{"formula": "BiSbSeTe2", "sg": "C2", "case": "under 1 GPa pressure", "xc": "PBEsol", "cell volume per atom [Å³/atom]": 29.4}
{"formula": "PdNi2AsTe", "sg": "P21/m", "xc": "PBEsol", "cell volume per atom [Å³/atom]": 16.2}
{"formula": "Zr2Nb2Ge3", "sg": "C2/m", "xc": "PBEsol", "cell volume per atom [Å³/atom]": 18.0}
{"formula": "V2La2B3", "sg": "C2/m", "xc": "r2SCAN", "cell volume per atom [Å³/atom]": 18.4}